RPBE on rescaled r2SCAN geometries gives the Cl interstitial (Clᵢ) in hafnium diboride (HfB₂) (P6/mmm) (P_Cl₂ = 1 bar, solid solution only, compounds not considered) (remark: not checked against measurements) a log10 of the equilibrium concentration of dissolved Cl in atoms per host atom at 100 °C of -169.9, a log10 of the equilibrium concentration of dissolved Cl in atoms per host atom at 400 °C of -96.5 and a log10 of the equilibrium concentration of dissolved Cl in atoms per host atom at 800 °C of -62.4. r2SCAN+rVV10 on rescaled r2SCAN geometries predicts that the Cl interstitial (Clᵢ) in ditantalum carbide (Ta₂C) (P-3m1) (kick-out configuration with Cl on the C site, in equilibrium with 1 bar Cl₂, provided no compound precipitates) (remark: not checked against measurements; the lowest interstitial has a host atom off its site, which may take a high barrier to reach; in the undisturbed crystal it would dissolve less, bind to vacancies more strongly and perhaps move faster) has a log10 of the equilibrium concentration of dissolved Cl in atoms per host atom at 100 °C of -65.5, a log10 of the equilibrium concentration of dissolved Cl in atoms per host atom at 400 °C of -38.2 and a log10 of the equilibrium concentration of dissolved Cl in atoms per host atom at 800 °C of -25.5. r2SCAN+rVV10 on rescaled r2SCAN geometries predicts that interstitial Cl in Au (Fm-3m) (under 1 bar each of HCl and H2, if no compound forms) (remark: not checked against measurements; the small cell strains the interstitial, raising its energy) has a log10 of the equilibrium concentration of dissolved Cl in atoms per host atom at 100 °C of -58.2, a log10 of the equilibrium concentration of dissolved Cl in atoms per host atom at 400 °C of -34.4 and a log10 of the equilibrium concentration of dissolved Cl in atoms per host atom at 800 °C of -23.2. r²SCAN gives the Cl interstitial (Clᵢ) in dinickel silicide (Ni₂Si) (Pnma) (in equilibrium with HCl and H₂ at 1 bar each, compound phases excluded) (remark: not checked against measurements; the small cell strains the interstitial, raising its energy) a log10 of the equilibrium concentration of dissolved Cl in atoms per host atom at 100 °C of -100.1, a log10 of the equilibrium concentration of dissolved Cl in atoms per host atom at 400 °C of -58.0 and a log10 of the equilibrium concentration of dissolved Cl in atoms per host atom at 800 °C of -38.3.